DFT results

Q: What does r2SCAN give for amorphous Ni34Zr25Ti24P17 (remark: a learned potential made the glass; this method failed its lab check)?
A: The total thermal conductivity κ at 300 K is 4.10 W/mK, the electronic part of the thermal conductivity (κ$_{el}$) at 300 K is 3.48 W/mK and the κ$_L$(300 K) is 0.62 W/mK.

Task: estimate the a learned potential result for melt-quenched amorphous Al$_{0.7}$Ta$_{0.19}$Si$_{0.11}$O$_{1.75}$.
Answer: density 4.034 g/cm^3, atomic density 79.122 atoms/nm³ and coordination number averaged over all cations 4.619

Q: What does r²SCAN+rVV10 give for amorphous Sb28Ge13Ga6Te53 (remark: a learned potential made the glass)?
A: The density is 5.76 g/cm^3.

Task: estimate the r2SCAN result for melt-quenched amorphous Si$_{0.39}$La$_{0.3}$Ta$_{0.22}$Ti$_{0.09}$O$_{1.96}$ (remark: a learned potential made the glass).
Answer: calculated energy gap including band tails 3.580 eV

Q: What does HSE06 give for Pb on Ga's site in amorphous InGaZnO4 (remark: this method missed its lab check; a learned potential made the glass)?
A: The site-to-site standard deviation of the vertical transition level (0 → +1) relative to the valence band maximum is 0.27 eV and the site-to-site standard deviation of the vertical transition level (-1 → 0) relative to the valence band maximum is 0.14 eV.

Task: estimate the r²SCAN with HSE06's shift result for melt-quenched amorphous Hf$_{0.68}$Al$_{0.19}$Si$_{0.13}$O$_{1.91}$ (remark: a learned potential made the glass).
Answer: calculated band gap energy by the Tauc method 5.791 eV and refractive index n at λ = 633 nm 1.940

Q: What does r2SCAN give for melt-quenched amorphous silicon-carbon-nitrogen-hydrogen (35 at.% Si, 20 at.% C, 30 at.% N and 15 at.% H, 2.798 g/cc) (remark: a learned potential made the glass)?
A: The static k value is 8.531.

Task: estimate the r2SCAN result for a-Ta–Al (50 at.% Ta and 50 at.% Al) (remark: a learned potential made the glass; some cells are partly ordered; this method failed its lab check).
Answer: total thermal conductivity k (600 K) 7.69 W/mK

Task: estimate the r2SCAN result for a-Nb–Ni–Ti–Zr (25 at.% Nb, 25 at.% Ni, 25 at.% Ti and 25 at.% Zr) (remark: a learned potential made the glass).
Answer: constant-volume specific heat (harmonic approximation, 100 K) 0.226 J g⁻¹ K⁻¹, constant-volume specific heat (harmonic approximation, 150 K) 0.280 J g⁻¹ K⁻¹, constant-volume specific heat (harmonic approximation, 200 K) 0.305 J g⁻¹ K⁻¹, constant-volume specific heat (harmonic approximation, 250 K) 0.318 J g⁻¹ K⁻¹, constant-volume specific heat (harmonic approximation, 300 K) 0.325 J g⁻¹ K⁻¹ and constant-volume specific heat (harmonic approximation, 400 K) 0.333 J g⁻¹ K⁻¹

Task: estimate the r²SCAN+rVV10 result for amorphous Ge13Sb7Se80 (remark: a learned potential made the glass).
Answer: constant-volume specific heat (harmonic approximation, 500 K) 0.302 J g⁻¹ K⁻¹ and constant-volume specific heat (harmonic approximation, 600 K) 0.303 J g⁻¹ K⁻¹

Q: What does r2SCAN give for interstitial N in amorphous Y2O3 (mean over sites, Fermi level at the valence band's top, against N2 molecules) (remark: the same calculation in HSE06 failed its lab check; a learned potential made the glass)?
A: The formation energy in charge state +1 is 1.91 eV, the formation energy in charge state 0 is 3.13 eV, the formation energy in charge state -1 is 4.74 eV, the formation energy in charge state -2 is 7.25 eV and the formation energy in charge state -3 is 9.15 eV.

Task: estimate the r²SCAN+rVV10 result for melt-quenched amorphous Ge$_{0.18}$Te$_{0.72}$Se$_{0.1}$ (remark: a learned potential made the glass).
Answer: average Z*(Ge) 2.32 e, average Z*(Se) -1.73 e and average Z*(Te) -0.32 e